bare wurtzite ZnO(10-10), ordered monolayer of the sulfonic acid C10H5F17O3S (R-SO3H → RSO3* + H*, R = 1H,1H,2H,2H-perfluorodecyl, H* on a surface anion), 2.98 molecules per nm², 1 per cell by r²SCAN+rVV10 on rev-vdW-DF2 geometries (remark: this kind of calculation missed its lab check; such changes were mostly too negative) => work function shift ΔΦ on coating (vacuum-level step, excluding band bending) 0.79 eV
pristine (110) face of NiAl, ordered monolayer of the thiol C6H6S (R-SH → RS* + ½ H2, R = phenyl), 3.46 molecules per nm², 2 per cell by rev-vdW-DF2 (remark: this kind of calculation missed its lab check; such changes were mostly too negative) => change in work function after coating (Δφ) -1.15 eV
bare rutile TiO$_{2}$(110), ordered monolayer of the phosphonic acid C4H11O3P (R-PO(OH)2 → RPO3H* + H*, R = butyl, H* on a surface anion), 5.23 molecules per nm², 2 per cell by rev-vdW-DF2 (remark: this kind of calculation missed its lab check; sensitive to the slab's thickness; such changes were mostly too negative; not every molecule is bonded to the surface; protons moved, so the layer isn't quite the equation's product) => work function shift ΔΦ on coating (vacuum-level step, excluding band bending) -1.66 eV
bare rutile SnO2(110), ordered monolayer of the phosphonic acid C6H2F5O3P (R-PO(OH)2 → RPO3H* + H*, R = pentafluorophenyl, H* on a surface anion), 3.11 molecules per nm², 2 per cell by optB88-vdW on rev-vdW-DF2 geometries (remark: this kind of calculation missed its lab check; sensitive to the slab's thickness; such changes were mostly too negative; protons moved, so the layer isn't quite the equation's product) => work function shift ΔΦ on coating (vacuum-level step, excluding band bending) -0.07 eV